First-principles data

Crystal, Space group, Case, Method, Remark, Result
low-cristobalite SiO₂ (101) facet terminated by single silanols at 4.9/nm², -, "O atom (in C2H6AlO; bonded to C and Al; accepting an H bond from O) of the adsorbed product of the step O-AlMe2* + N2O → O-AlMe(OMe)* + N2 (earlier: AlMe3 monomer binds at O-H and loses Me as CH4), adsorbate coverage of 0.61 per nm²", HSE06 ΔSCF on r²SCAN+rVV10 geometries, "its lab check passed, but had no case like this; the product may have lower forms", "O 1s core ionization energy (relative to the vacuum level of the surface with no adsorbate, calibrated using one experimental peak) 537.16 eV; XPS chemical shift of O 1s from the substrate component -0.80 eV"
pristine Cu(110) slab, -, "gain peak (mostly the symmetric C-H stretch of CH3 bonded to N) in the infrared difference spectrum (after less before, reacting groups only, field normal to the surface, 20 cm-1 line width) of the step SiMe3(NMe2) → SiMe3* + NMe2*, computational cell 1.1 nm² in area", r²SCAN+rVV10, not checked against measurements; the product may have lower forms, IR intensity gained per cell (single-line equivalent at equal height) 21 km/mol
α-aluminium oxide, -, "(Zr(Al) + La(Al)) complex, charge 0, spin 1/2, about C3 symmetry, nucleus: Al with 6 O at 1.84 to 2.01 Å, 3.56 Å from the atom with the most spin, mean of 3 alike", PBEsol on HSE06 geometries, the isotropic part lacks core polarization, isotropic hyperfine parameter a for ²⁷Al 3.48 MHz; ²⁷Al dipolar hyperfine coupling b (A∥ = a_iso + 2b) 0.53 MHz
ClF₃ on a single free h-BN sheet, -, "adsorbed without dissociation, 0.74/nm²", r²SCAN+rVV10, -, "Bader charge on the adsorbate (net, positive for electron loss) -0.14 e; vacuum level shift ΔE_vac due to adsorption 0.48 eV"
2H-WS2 (P63/mmc) with Se on 6.25% of the S sites (2.3×10²¹ cm⁻³), -, "bulk layered crystal, periodic array of neutral dopants, at the undoped r2SCAN+rVV10 lattice, no spin-orbit coupling", LAK on r²SCAN+rVV10 geometries, not checked against measurements, EC at 0.25 of K→H minus E_CBM (undoped host) 0.162 eV; change on doping in the energy of the conduction valley at 0.25 of the way from K to H relative to the band edge 0.064 eV
Si4O5N2 on Si(001), -, Si atom (bonded to 3 O at 1.59 to 1.63 Å and 1 N at 1.72 Å; 3.0 Å from the defect's centre; 0.9 Å into the amorphous Si4O5N2 from the interface) at an N vacancy (charge 0; spin moment 1 μB; 3.0 Å into the amorphous Si4O5N2 from the interface) in a stack, r²SCAN ΔSCF on HSE06 geometries, atoms' shifts narrowly missed their lab check; one small model of the interface; the mean of any spin-split line; atoms move off their sites; the frozen core made Si's shifts 12% too large in test molecules, Si 2p chemical shift relative to the same atom in the absence of the defect 0.41 eV
reaction Ni(tmeda)Cl* + Al(CH3)3Cl* → Ni(tmeda)(CH3)Cl* + Al(CH3)2Cl* on Ni(111), -, tmeda: tetramethylethylenediamine, optB88-vdW//rev-vdW-DF2, this method puts whole depositions too far uphill; a bond is so stretched that an adsorbate may be little more than its pieces; a pose with a barely broken bond is lower, "surface reaction energy ΔE, each adsorbate in its own cell 0.63 eV"
disilicon dinitride oxide, Cmc2₁, "Cu(Si), N↑ − N↓ equivalent to 3 μB at q = 0 and 2 μB at q = -1", HSE, such values missed their lab check, "reorganization energy in charge state 0, from the optimized geometry of charge state -1 0.63 eV; Huang–Rhys factor on the q = 0 potential energy surface, starting from the q = -1 structure 9.8; energy of the effective phonon mode at charge 0, 1D configuration coordinate for the 0/-1 transition 49 meV; reorganization energy in charge state -1, from the optimized geometry of charge state 0 0.79 eV; Huang–Rhys factor on the q = -1 potential energy surface, starting from the q = 0 structure 12; energy of the effective phonon mode at charge -1, 1D configuration coordinate for the 0/-1 transition 55 meV"